Calculated properties

Formula, Symmetry, System, Functional, Remark, Result
Ni3Fe, Pmmn, "(100) surface, 4.1 Å film", SevenNet-0 (machine-learned potential), -, surface formation energy 1.87 J m⁻²
InN, -, "(10-10) surface, 9.2 Å thick film", DFT-LDA, doubtful: it includes the strain energy of another functional's geometry, surface formation energy 1.43 J m⁻²
rutile HfO2, -, "(100) surface, 12.0 Å thick film", GGA-PBEsol, -, mean NN distance 2.014 angstrom; vertical distance between the film's topmost and bottommost nuclei 11.57 angstrom; separation of the closest pair of atoms 1.969 angstrom
Y2HfO5, "Cmcm, no. 63", "(001) surface, 5.4 Å thick film", GGA-PBE, -, ionization potential (IP) 4.04 eV